[r2SCAN+rVV10] Heusler Ru₂SnZr, temperature: 300 (remark: without scattering by electrons): maximum directional lattice thermal conductivity at 300 K from the Boltzmann transport equation with r2SCAN = 28.53 W/m-K, directionally averaged lattice thermal conductivity κ_l at 300 K for a monoisotopic composition (Peierls–Boltzmann equation, r2SCAN) = 39.71 W/m-K, lattice thermal conductivity along the a axis at 300 K from the Boltzmann transport equation with r2SCAN = 28.53 W/m-K, b-axis lattice thermal conductivity at 300 K from the Boltzmann transport equation with r2SCAN = 28.53 W/m-K, κ_L along c at 300 K (r2SCAN-BTE) = 28.53 W/m-K
[r2SCAN] SiS₂ (silicon disulfide) in I4₁22, temperature: 300: maximum directional lattice thermal conductivity at 300 K from the Boltzmann transport equation with r2SCAN = 5.92 W/m-K, directionally averaged lattice thermal conductivity κ_l at 300 K for a monoisotopic composition (Peierls–Boltzmann equation, r2SCAN) = 3.02 W/m-K, τ_4ph⁻¹/τ_tot⁻¹ for heat-carrying modes (r2SCAN-BTE, T = 300 K) = 15.0 %, Λ at κ_cum/κ_L = 0.5 (r2SCAN phonon BTE, 300 K) = 22.0 nm, lattice thermal conductivity along the a axis at 300 K from the Boltzmann transport equation with r2SCAN = 1.52 W/m-K, b-axis lattice thermal conductivity at 300 K from the Boltzmann transport equation with r2SCAN = 1.52 W/m-K
[r2SCAN] β′-molybdenum trioxide, temperature: 300: maximum directional lattice thermal conductivity at 300 K from the Boltzmann transport equation with r2SCAN = 7.41 W/m-K, directionally averaged lattice thermal conductivity κ_l at 300 K for a monoisotopic composition (Peierls–Boltzmann equation, r2SCAN) = 4.67 W/m-K, τ_4ph⁻¹/τ_tot⁻¹ for heat-carrying modes (r2SCAN-BTE, T = 300 K) = 10.5 %, Λ at κ_cum/κ_L = 0.5 (r2SCAN phonon BTE, 300 K) = 9.0 nm, lattice thermal conductivity along the a axis at 300 K from the Boltzmann transport equation with r2SCAN = 7.41 W/m-K, b-axis lattice thermal conductivity at 300 K from the Boltzmann transport equation with r2SCAN = 3.48 W/m-K
[r2SCAN] delafossite AlAuO₂ in R3̄m, temperature: 300: maximum directional lattice thermal conductivity at 300 K from the Boltzmann transport equation with r2SCAN = 40.60 W/m-K, directionally averaged lattice thermal conductivity κ_l at 300 K for a monoisotopic composition (Peierls–Boltzmann equation, r2SCAN) = 38.84 W/m-K, τ_4ph⁻¹/τ_tot⁻¹ for heat-carrying modes (r2SCAN-BTE, T = 300 K) = 12.0 %, Λ at κ_cum/κ_L = 0.5 (r2SCAN phonon BTE, 300 K) = 47.6 nm, lattice thermal conductivity along the a axis at 300 K from the Boltzmann transport equation with r2SCAN = 40.60 W/m-K, b-axis lattice thermal conductivity at 300 K from the Boltzmann transport equation with r2SCAN = 40.60 W/m-K
[r2SCAN] CuPt-ordered Ga2AsP in R3m: maximum directional lattice thermal conductivity at 300 K from the Boltzmann transport equation with r2SCAN = 43.44 W/m-K
[r2SCAN+rVV10] BaGeP2 in I-42d, temperature: 300: maximum directional lattice thermal conductivity at 300 K from the Boltzmann transport equation with r2SCAN = 1.88 W/m-K, directionally averaged lattice thermal conductivity κ_l at 300 K for a monoisotopic composition (Peierls–Boltzmann equation, r2SCAN) = 1.65 W/m-K, τ_4ph⁻¹/τ_tot⁻¹ for heat-carrying modes (r2SCAN-BTE, T = 300 K) = 14.8 %, Λ at κ_cum/κ_L = 0.5 (r2SCAN phonon BTE, 300 K) = 23.5 nm, lattice thermal conductivity along the a axis at 300 K from the Boltzmann transport equation with r2SCAN = 1.88 W/m-K, b-axis lattice thermal conductivity at 300 K from the Boltzmann transport equation with r2SCAN = 1.88 W/m-K
[r2SCAN] Bi₃Ge₃LaS₃Se₉ in R3c: maximum directional lattice thermal conductivity at 300 K from the Boltzmann transport equation with r2SCAN = 0.40 W/m-K
[r2SCAN+rVV10] As₄InRb in C2, temperature: 300: maximum directional lattice thermal conductivity at 300 K from the Boltzmann transport equation with r2SCAN = 2.09 W/m-K, directionally averaged lattice thermal conductivity κ_l at 300 K for a monoisotopic composition (Peierls–Boltzmann equation, r2SCAN) = 1.29 W/m-K, τ_4ph⁻¹/τ_tot⁻¹ for heat-carrying modes (r2SCAN-BTE, T = 300 K) = 18.0 %, Λ at κ_cum/κ_L = 0.5 (r2SCAN phonon BTE, 300 K) = 11.9 nm, lattice thermal conductivity along the a axis at 300 K from the Boltzmann transport equation with r2SCAN = 2.09 W/m-K, b-axis lattice thermal conductivity at 300 K from the Boltzmann transport equation with r2SCAN = 1.28 W/m-K